DFT results

amorphous 76.5SnO2–23.5Al2O3 (mol%); r2SCAN+rVV10 (remark: a learned potential made the glass); density ρ: 5.621 g/cm^3; Young's modulus: 149 GPa; average cation CN: 5.45; mean bond length ⟨d⟩: 1.988 Å; energy of formation from the elements: -2.23 eV atom⁻¹
amorphous 50Al2O3–50Sc2O3 (mol%); DFT-r2SCAN (remark: a learned potential made the glass); static relative permittivity: 13.5
amorphous Co76B13Hf11; DFT-r2SCAN (remark: a learned potential made the glass); density ρ: 9.731 g/cm^3; ⟨CN⟩: 12.1; mean bond length ⟨d⟩: 2.511 Å; energy of formation from the elements: -0.0316 eV atom⁻¹
amorphous Fe67Zr15Si12Cu6; DFT-r2SCAN (remark: a learned potential made the glass); density ρ: 7.133 g/cm^3; mean bond length ⟨d⟩: 2.676 Å; energy of formation from the elements: -0.0426 eV atom⁻¹
amorphous 52.4Y2O3–41.3ZrO2–6.3Nb2O5 (mol%); DFT-r2SCAN (remark: a learned potential made the glass); static relative permittivity: 21.7
amorphous 30.4La2O3–55.1TiO2–14.5Al2O3 (mol%); r2SCAN+rVV10 (remark: a learned potential made the glass); density ρ: 4.963 g/cm^3; Young's modulus: 98.6 GPa; average cation CN: 6.05; mean bond length ⟨d⟩: 2.211 Å; energy of formation from the elements: -3.53 eV atom⁻¹
a-Si22Te28S27Se23; r2SCAN+rVV10 (remark: a learned potential made the glass); density ρ: 3.604 g/cm^3; Young's modulus: 14.2 GPa; ⟨CN⟩: 2.47; mean bond length ⟨d⟩: 2.346 Å; energy of formation from the elements: -0.319 eV atom⁻¹
amorphous Ag17Ga13Se70; r2SCAN+rVV10 (remark: a learned potential made the glass); density ρ: 5.375 g/cm^3; Young's modulus: 28.0 GPa; ⟨CN⟩: 3.28; mean bond length ⟨d⟩: 2.541 Å; energy of formation from the elements: -0.160 eV atom⁻¹
amorphous Ge15Si15Sb14Te43.1Se12.9; a learned potential; density ρ: 4.839 g/cm^3; atomic density: 29.94 atoms/nm³; ⟨r⟩: 2.863
amorphous Co71Nb16B13; DFT-r2SCAN (remark: a learned potential made the glass); density ρ: 8.581 g/cm^3; ⟨CN⟩: 12.2; mean bond length ⟨d⟩: 2.517 Å; energy of formation from the elements: 0.0219 eV atom⁻¹
amorphous 50SnO2–33.7ZnO–16.3Ga2O3 (mol%); r2SCAN+rVV10 (remark: a learned potential made the glass); density ρ: 6.018 g/cm^3; Young's modulus: 120 GPa; average cation CN: 5.06; mean bond length ⟨d⟩: 2.003 Å; energy of formation from the elements: -1.78 eV atom⁻¹
amorphous 88Al2O3–12La2O3 (mol%); DFT-r2SCAN (remark: a learned potential made the glass); static relative permittivity: 10.2
amorphous 28.2In2O3–37.2SnO2–34.6HfO2 (mol%); DFT-r2SCAN (remark: a learned potential made the glass); static relative permittivity: 18.4
amorphous Zr57Hf43 oxide; DFT-r2SCAN (remark: a learned potential made the glass); static relative permittivity: 23.0
amorphous Mg39Hf38Al23 oxide; r2SCAN with HSE06's shift (remark: a learned potential made the glass); computed Tauc gap: 5.58 eV; real part of the refractive index at 633 nm: 1.871
a-Si66H34 (ρ = 2.067 g/cm³); r2SCAN with HSE06's shift (remark: a learned potential made the glass; this method failed a lab check: refractive index); real part of the refractive index at 633 nm: 3.607
amorphous 80SiO2–14.3La2O3–5.7ZrO2 (mol%); DFT-r2SCAN (remark: a learned potential made the glass); static relative permittivity: 9.31
a-Ge34Se45Te21; r2SCAN with HSE06's shift (remark: a learned potential made the glass; this method failed a lab check: Tauc gap, between like materials); computed Tauc gap: 1.03 eV
a-Ge36Sb16Te31Se17; DFT-r2SCAN (remark: a learned potential made the glass); static relative permittivity: 36.5
amorphous Si37Ta34Hf29 oxide; r2SCAN+rVV10 (remark: a learned potential made the glass); density ρ: 5.833 g/cm^3; Young's modulus: 80.8 GPa; average cation CN: 4.98; mean bond length ⟨d⟩: 1.884 Å; energy of formation from the elements: -3.16 eV atom⁻¹
amorphous Sn61Ga30In9 oxide; r2SCAN with HSE06's shift (remark: a learned potential made the glass); real part of the refractive index at 633 nm: 2.042
amorphous Si62B21Al17 oxide; r2SCAN+rVV10 (remark: a learned potential made the glass); density ρ: 2.217 g/cm^3; Young's modulus: 61.5 GPa; average cation CN: 3.80; mean bond length ⟨d⟩: 1.599 Å; energy of formation from the elements: -2.89 eV atom⁻¹
amorphous 67SiO2–13.6Na2O–19.3BaO (mol%); r2SCAN+rVV10 (remark: a learned potential made the glass); density ρ: 3.066 g/cm^3; Young's modulus: 53.7 GPa; average cation CN: 4.79; mean bond length ⟨d⟩: 2.116 Å; energy of formation from the elements: -2.93 eV atom⁻¹
amorphous 75SiO2–17.5Al2O3–7.5La2O3 (mol%); DFT-HSE06 (remark: a learned potential made the glass); computed electronic gap counting tail states: 5.82 eV